Calculated properties

Calculations on InAlAsSb in Pmm2, #25 with PET-OMAD-S+D3(BJ) (machine-learned potential) yield a relative energy E_rel (reference: Pm ordering) of -7.763 meV per atom. With SevenNet-l3i5 (machine-learned potential), we obtain for magnesium zinc oxide (MgZnO2) in Pmm2, #25 (Pmm2 atomic arrangement) a relative energy E_rel (reference: Pm ordering) of 2.439 meV per atom. With PBEsol, we obtain for gallium aluminum antimonide (Ga3AlSb4) in P1, #1 (ordering with Cm symmetry, 42% of pairs unlike) a relative energy E_rel (reference: Pm ordering) of -0.066 meV per atom. Calculations on Zr2NbCN2 in Cm, #8 (ordering with Cm symmetry, 44% of pairs unlike) with MACE-MPA-0 (machine-learned potential) yield a relative energy E_rel (reference: Pm ordering) of -13.84 meV per atom. With LDA, we obtain for Ta2SSe3 in R3m, #160 (remark: doubtful: it includes the strain energy of another functional's geometry) a relative energy E_rel (reference: Pm ordering) of -0.437 meV per atom. With HSE06, we obtain for scandium indium aluminum nitride (ScInAl2N4) in P1, #1 (ordering with P1 symmetry, 67% of pairs unlike) (remark: doubtful: it includes the strain energy of another functional's geometry) a relative energy E_rel (reference: Pm ordering) of -6.456 meV per atom. Calculations on Ga4Sb3Bi in Cm (Cm order with 46% unlike pairs) with PW91 (remark: doubtful: it includes the strain energy of another functional's geometry) yield a relative energy E_rel (reference: Pm ordering) of 0.037 meV per atom. Calculations on gallium aluminum nitride (GaAl3N4) in Cm, #8 (ordering with Cm symmetry, 42% of pairs unlike) with r2SCAN+D3(BJ) (remark: doubtful: it includes the strain energy of another functional's geometry) yield a relative energy E_rel (reference: Pm ordering) of 0.971 meV per atom.